DFT results

## Cu3Bi2PS6 (P-3m1)
GGA-PBE results
lattice parameter along the a axis: 3.774 Å
length of lattice vector c: 18.02 Å
mass per unit volume: 6.217 g/cc
mean distance to the closest neighbouring atom: 2.599 Å

## CoNiGe4 (R-3m)
GGA-PBEsol results
DOS near EF (about ±0.2 eV): 0.340 states/eV per atom

## Zn2AsF (R3m), at p = 15 GPa
GGA-PBEsol results
cell volume per atom: 12.6 A^3/atom

## Ge13Si3 (Cm), ε_[010] = -1%, uniaxial
GGA-PBE results
lattice parameter along the a axis: 26.48 Å
unit cell dimension b: 4.001 Å
length of lattice vector c: 6.999 Å
mass per unit volume: 4.625 g/cc
mean distance to the closest neighbouring atom: 2.454 Å
shortest bond length from Si to its first coordination sphere: 2.431 Å